Simulation summary

Within HSE06 ΔSCF, a Ga atom (bonded to 4 N at 1.95 to 1.97 Å; 3.5 Å from the defect's centre; 3.9 Å into the Al0.25Ga0.75N from the interface at the N face (000-1) of Al0.25Ga0.75N) at interstitial H (charge +1; 5.1 Å into the Al0.25Ga0.75N from the interface at the N face (000-1) of Al0.25Ga0.75N) in a stack of Al0.25Ga0.75N capped with SiO2 on its polar surfaces (remark: atoms' shifts narrowly missed their lab check; one small model of the interface) is found to have a XPS binding-energy shift of Ga 2p from the same atom's defect-free value of 0.31 eV.
Within LAK ΔSCF on r2SCAN geometries, a Ga atom (neighbours O at 1.84, 1.85, 1.86 and 1.98 Å; nearest metal In at 2.99 Å; 2.72 Å from the defect) at interstitial H (charge +1; as a hydroxyl; nearest metals In at 2.6 Å, In at 2.7 Å, Ga at 2.7 Å, In at 2.8 Å and In at 3.0 Å) in amorphous In-Ga-Zn oxide (In:Ga:Zn = 2:1:2) (remark: not checked against measurements; a learned potential made the glass; without the cell's charged background, about 0.2 eV higher per unit of positive charge) is found to have a Ga 2p core-level binding energy shift relative to the Ga average in the defect-free film of 0.38 eV.
A Ga atom (neighbours O at 1.84, 1.85 and 1.85 Å; H at 1.54 Å; nearest metal Zn at 2.90 Å; 1.54 Å from the defect) at an O vacancy with one H 2.0 Å away (charge -1; as H on metal; the missing O was bonded to 1 In and 2 Ga; the metals nearest to the vacant site are Ga at 1.5 Å, In at 1.6 Å, Ga at 2.3 Å, Ga at 3.3 Å and Zn at 3.6 Å) in amorphous In-Ga-Zn oxide (In:Ga:Zn = 1:4:1) was studied in HSE06 ΔSCF on r2SCAN geometries (remark: not checked against measurements; a learned potential made the glass; metals trap two of the electrons, and in HSE06 such forms are almost never as stable as charge +1; without the cell's charged background, about 0.2 eV higher per unit of positive charge), where its Ga 2p core-level binding energy shift relative to the Ga average in the defect-free film equals -0.37 eV.
Within r2SCAN ΔSCF, a Ga atom (neighbours O at 1.87, 1.88, 2.12 and 2.16 Å; H at 1.59 Å; nearest metal Zn at 3.00 Å; 1.59 Å from the defect) at an O vacancy holding one H (charge +1; as H on metal; the missing O was bonded to 1 In and 2 Ga; nearest metals Ga at 1.8 Å, In at 2.3 Å, Zn at 2.8 Å, Zn at 2.8 Å and Zn at 3.1 Å) in amorphous indium gallium zinc oxide with an atomic ratio of In:Ga:Zn = 1:2:1 (remark: not checked against measurements; a learned potential made the glass; without the cell's charged background, about 0.2 eV higher per unit of positive charge) is found to have a Ga 2p core-level binding energy shift relative to the Ga average in the defect-free film of -0.03 eV.
Within r2SCAN ΔSCF, a Ga atom (neighbours O at 1.88, 1.91, 1.95, 1.98 and 2.03 Å; nearest metal In at 3.05 Å; 2.95 Å from the defect) at interstitial H (charge +1; as a hydroxyl; nearest metals Ga at 2.4 Å, Ga at 2.5 Å, Ga at 2.9 Å, In at 3.0 Å and Ga at 3.1 Å) in amorphous indium gallium oxide with an atomic In:Ga ratio of 1:5 (remark: not checked against measurements; a learned potential made the glass; includes a lasting rearrangement of the glass; without the cell's charged background, about 0.2 eV higher per unit of positive charge) is found to have a Ga 2p core-level binding energy shift relative to the Ga average in the defect-free film of -0.31 eV.
The nearest metal to an H on metal at an O vacancy holding one H (charge -1; with two electrons trapped on metals) in InGaZnO4 (amorphous, quench rate = 3 K/ps) was studied in r2SCAN ΔSCF (remark: not checked against measurements; a learned potential made the glass; without the cell's charged background, about 0.2 eV higher per unit of positive charge; most sites may ionize in a larger cell; some sites include a lasting rearrangement of the glass; most sites are probably less stable than at charge +1), where its mean shift in Ga 2p core-electron binding energy (ΔCEBE) across 7 sites where the atom is gallium, measured from that element's average in the defect-free film equals -0.19 eV, its minimum Ga 2p core-level shift (CLS) across 7 Ga sites, referenced to the mean Ga binding energy in the defect-free film equals -0.63 eV and its Eb(Ga 2p, highest of 7 Ga sites) − Eb(Ga 2p, defect-free film mean) equals 0.16 eV.
Within HSE06 ΔSCF on r2SCAN geometries, a Ga atom (neighbours O at 1.79, 1.87, 1.87 and 1.94 Å; nearest metal Ga at 3.05 Å) in amorphous In-Ga-Zn oxide (In:Ga:Zn = 5:1:3) (defect-free, quenched sample 5) (remark: not checked against measurements; a learned potential made the glass) is found to have a Ga 2p core-level binding energy shift relative to the Ga average in the defect-free film of 0.14 eV.
A Ga atom (neighbours O at 1.87, 1.90, 1.93 and 2.06 Å; H at 1.75 Å; nearest metal In at 3.17 Å; 1.75 Å from the defect) at an O vacancy holding two H (charge +2; as one H on metal and a hydroxyl; the missing O was bonded to 1 In and 2 Ga; nearest metals Ga at 1.8 Å, Ga at 2.0 Å, In at 2.6 Å, In at 3.3 Å and In at 3.3 Å) in amorphous indium gallium oxide with an atomic In:Ga ratio of 2:1 was studied in LAK ΔSCF on r2SCAN geometries (remark: not checked against measurements; a learned potential made the glass; includes a lasting rearrangement of the glass; without the cell's charged background, about 0.2 eV higher per unit of positive charge), where its Ga 2p core-level binding energy shift relative to the Ga average in the defect-free film equals 0.01 eV.
A Ga atom (with a share of the trapped electrons; neighbours O at 1.86, 2.02 and 2.02 Å; nearest metal In at 2.64 Å; 4.79 Å from the defect) at interstitial H (charge -1; as a hydroxyl; nearest metals Ga at 2.4 Å, Ga at 2.5 Å, Ga at 2.8 Å, In at 2.9 Å and In at 3.2 Å) in amorphous In-Ga oxide (In:Ga = 1:2) was studied in r2SCAN ΔSCF (remark: not checked against measurements; a learned potential made the glass; metals trap two of the electrons, and in HSE06 such forms are almost never as stable as charge +1; includes a lasting rearrangement of the glass; without the cell's charged background, about 0.2 eV higher per unit of positive charge), where its Ga 2p core-level binding energy shift relative to the Ga average in the defect-free film equals -0.13 eV.
A Ga atom (with a share of the trapped electrons; neighbours O at 1.91, 1.92 and 1.96 Å; nearest metal In at 2.80 Å; 1.59 Å from the defect) at an O vacancy with one H 3.3 Å away (charge -1; as H on metal; the missing O was bonded to 2 Ga and 1 Zn; the metals nearest to the vacant site are Ga at 1.6 Å, In at 2.0 Å, Ga at 2.2 Å, Zn at 3.3 Å and In at 3.7 Å) in amorphous indium gallium zinc oxide with an atomic ratio of In:Ga:Zn = 10:1:1 was studied in r2SCAN ΔSCF (remark: not checked against measurements; a learned potential made the glass; it may ionize in a larger cell; metals trap two of the electrons, and in HSE06 such forms are almost never as stable as charge +1; includes a lasting rearrangement of the glass; without the cell's charged background, about 0.2 eV higher per unit of positive charge), where its Ga 2p core-level binding energy shift relative to the Ga average in the defect-free film equals -0.67 eV.
A Zr_Ga-C_O pair in beta-Ga2O3 (C2/m, no. 12) (charge -1, on the Ga site with 6 O at 1.94 to 2.08 Å and the O site with 4 Ga at 1.87 to 2.08 Å, atom: Ga with 1 C at 1.93 Å and 5 O at 1.93 to 2.46 Å, 1.9 Å from the defect) was studied in r2SCAN ΔSCF (remark: such values missed their lab check, which had only other elements), where its Ga 2p core-level shift relative to the same site in the perfect crystal equals -1.06 eV, its Ga 2p core-level shift with respect to the site-averaged pristine bulk value equals -1.10 eV, its Ga 2p initial-state CLS vs. the equivalent site in defect-free bulk equals -0.71 eV and its final-state contribution to the Ga 2p core-level shift relative to the same site in the perfect crystal equals -0.35 eV.
A Ga atom (with a share of the trapped electrons; neighbours O at 1.88, 1.89 and 1.95 Å; nearest metal Ga at 2.62 Å; 1.5 Å from the defect) at an O vacancy (charge 0; the missing O was bonded to 2 Ga and 1 Zn; nearest metals Ga at 1.5 Å, Ga at 1.5 Å, Zn at 2.3 Å, Ga at 2.9 Å and Ga at 3.3 Å) in amorphous gallium zinc oxide with an atomic Ga:Zn ratio of 2:1 was studied in LAK ΔSCF on r2SCAN geometries (remark: not checked against measurements; a learned potential made the glass), where its Ga 2p core-level binding energy shift relative to the Ga average in the defect-free film equals -0.31 eV.
Va_Sb in cubic GaSb (charge -1, atom: Ga with 3 Sb at 2.71 to 2.96 Å and 1 Ga at 2.84 Å, 2.1 Å from the defect) was studied in PBEsol ΔSCF on r2SCAN geometries (remark: such values missed their lab check, which had only other elements; metastable, as the same atoms form a lower defect; one k-point can split like atoms by about 0.3 eV; less sure, as charge may have moved towards the hole), where its Ga 2p core-level shift relative to the perfect crystal equals -0.31 eV.
Within HSE06 ΔSCF on r2SCAN geometries, a Ga atom (with a share of the trapped electrons; neighbours O at 1.85, 1.88 and 1.90 Å; nearest metal Zn at 2.38 Å; 2.46 Å from the defect) at an O vacancy holding one H (charge -1; as H on metal; the missing O was bonded to 2 Ga and 1 Zn; nearest metals Ga at 1.7 Å, Zn at 1.9 Å, Ga at 2.5 Å, Zn at 3.2 Å and Ga at 3.3 Å) in amorphous In-Ga-Zn oxide (In:Ga:Zn = 1:3:6) (remark: not checked against measurements; a learned potential made the glass; it may ionize in a larger cell; metals trap two of the electrons, and in HSE06 such forms are almost never as stable as charge +1; without the cell's charged background, about 0.2 eV higher per unit of positive charge) is found to have a Ga 2p core-level binding energy shift relative to the Ga average in the defect-free film of -1.11 eV.
A Ga atom (bonded to 3 N at 1.91 to 1.93 Å and 1 F at 1.91 Å; bonded to the added F; 1.1 Å into the GaN from the interface at the Ga face (0001) of GaN) at an O vacancy with added 2 F (charge 0; 0.7 Å into the amorphous Al2O3 from the interface at the Ga face (0001) of GaN) in a stack of Al2O3 layer on the (0001) surface of GaN was studied in HSE06 ΔSCF (remark: atoms' shifts narrowly missed their lab check; one small model of the interface; the glass has partly ordered), where its Ga 2p binding energy shift referenced to the average in the interior of defect-free GaN equals 0.56 eV.
Within LAK ΔSCF on r2SCAN geometries, a Ga atom (neighbours O at 1.79, 1.84, 1.88 and 1.89 Å; nearest metal Ga at 2.96 Å; 1.93 Å from the defect) at an O vacancy (charge +2; the missing O was bonded to 1 In and 2 Ga; nearest metals Ga at 1.9 Å, Ga at 2.3 Å, In at 2.5 Å, In at 3.0 Å and Ga at 3.2 Å) in amorphous indium gallium zinc oxide with an atomic ratio of In:Ga:Zn = 2:3:1 (remark: not checked against measurements; a learned potential made the glass; without the cell's charged background, about 0.2 eV higher per unit of positive charge) is found to have a Ga 2p core-level binding energy shift relative to the Ga average in the defect-free film of 0.38 eV.